Computed values

Within r2SCAN, Al3IrTi2 (P63/mmc) is found to have a formation energy of -0.71 eV per atom.